Calculated properties

Within PET-OMAD-S (machine-learned potential), Zn3AsBrCl2 (space group Pm, no. 6) is found to have a G_VRH of 13.40 GPa, an E_Hill of 34.78 GPa, a highest Γ-point phonon frequency of the simulation cell of 305.6 1/cm, a ΔH_mix relative to Zn3AsCl3 (Pm) and Zn3AsBr3 (Pm) of 5.893 meV per atom, a Poisson's ratio (Hill) of 0.298 and a polycrystalline longitudinal sound velocity of 3.422 km s⁻¹.
Al3GaSb4 (space group Cm, no. 8) was studied in r²SCAN, where its G_VRH equals 32.10 GPa, its E_Hill equals 80.65 GPa, its Poisson's ratio (Hill) equals 0.256, its empirically estimated Vickers hardness equals 4.847 GPa and its polycrystalline longitudinal sound velocity equals 4.664 km s⁻¹.
Ag2CdSiSe4 (space group Pmn21) was studied in PET-OMat-S (machine-learned potential), where its G_VRH equals 14.28 GPa, its E_Hill equals 38.74 GPa, its highest Γ-point phonon frequency of the simulation cell equals 398.7 1/cm, its Poisson's ratio (Hill) equals 0.356, its polycrystalline longitudinal sound velocity equals 3.483 km s⁻¹ and its polycrystalline transverse sound velocity equals 1.647 km s⁻¹.
Pd7Ga (space group Fm-3m) was studied in MACE-MPA-0 (machine-learned potential), where its G_VRH equals 45.78 GPa, its E_Hill equals 124.4 GPa, its elastic stiffness coefficient c11 equals 177.6 GPa, its elastic stiffness coefficient c12 equals 131.1 GPa, its elastic stiffness coefficient c44 equals 71.89 GPa and its Poisson's ratio (Hill) equals 0.359.
BaCaSbBr (space group R-3m) was studied in PET-OMat-S (machine-learned potential), where its G_VRH equals 12.43 GPa, its E_Hill equals 32.25 GPa, its elastic stiffness coefficient c11 equals 44.62 GPa, its elastic stiffness coefficient c12 equals 23.88 GPa, its elastic stiffness coefficient c13 equals 18.69 GPa and its elastic stiffness coefficient c33 equals 31.98 GPa.
MnRb2Cl5Br (space group I4mm, no. 107) was studied in GGA-PBEsol, where its G_VRH equals 7.48 GPa, its E_Hill equals 18.94 GPa, its elastic stiffness coefficient c11 equals 24.63 GPa, its elastic stiffness coefficient c12 equals 6.35 GPa, its elastic stiffness coefficient c13 equals 9.85 GPa and its elastic stiffness coefficient c33 equals 20.00 GPa.
Within GGA-PBEsol, Pb2Sn2HgSe5 (space group Cm) is found to have a G_VRH of 23.46 GPa, an E_Hill of 59.46 GPa, a Poisson's ratio (Hill) of 0.267, a polycrystalline longitudinal sound velocity of 3.105 km s⁻¹ and a polycrystalline transverse sound velocity of 1.750 km s⁻¹.
Within DFT-LDA, ZrCdRbCsO4 (space group I-4, no. 82) is found to have a G_VRH of 8.89 GPa, an E_Hill of 24.99 GPa, an elastic stiffness coefficient c11 of 88.25 GPa, an elastic stiffness coefficient c12 of 41.05 GPa, an elastic stiffness coefficient c13 of 47.75 GPa and an elastic stiffness coefficient c33 of 40.05 GPa.
Within PET-OMat-S (machine-learned potential), GaAlBAs3 (space group P3m1) is found to have a G_VRH of 45.81 GPa, an E_Hill of 114.3 GPa, an elastic stiffness coefficient c11 of 133.1 GPa, an elastic stiffness coefficient c12 of 42.24 GPa, an elastic stiffness coefficient c13 of 39.15 GPa and an elastic stiffness coefficient c33 of 175.3 GPa.
Within MACE-MPA-0 (machine-learned potential), BaRh2Sb (space group R-3m) is found to have a G_VRH of 31.10 GPa, an E_Hill of 80.25 GPa, an elastic stiffness coefficient c11 of 138.0 GPa, an elastic stiffness coefficient c12 of 58.19 GPa, an elastic stiffness coefficient c13 of 32.07 GPa and an elastic stiffness coefficient c33 of 82.07 GPa.
Within SevenNet-0+D3(BJ) (machine-learned potential), SnCaAg2S4 (space group I-42m, no. 121) (remark: doubtful: it relaxed to a cell whose proportions differ from the given one's by over 8%) is found to have a G_VRH of 6.08 GPa, an E_Hill of 17.38 GPa, an elastic stiffness coefficient c11 of 77.23 GPa, an elastic stiffness coefficient c12 of 59.83 GPa, an elastic stiffness coefficient c13 of 44.58 GPa and an elastic stiffness coefficient c33 of 34.64 GPa.
Cu2Ta2Si2AsP (space group P4mm, no. 99) was studied in PET-OMat-S (machine-learned potential), where its G_VRH equals 46.42 GPa, its E_Hill equals 126.4 GPa, its elastic stiffness coefficient c11 equals 229.0 GPa, its elastic stiffness coefficient c12 equals 148.0 GPa, its elastic stiffness coefficient c13 equals 107.5 GPa and its elastic stiffness coefficient c33 equals 201.8 GPa.